First-principles data

Formula	System	Functional	Remark	kt^2 [%]
wurtzite GaN with Mg on 16.7% of the cation sites and Ti on 16.7% of the cation sites	(0001) film at +2% biaxial strain, one quasi-random Ga32Mg8Ti8N48 cell	DFT-r2SCAN	not checked against measurements	7.6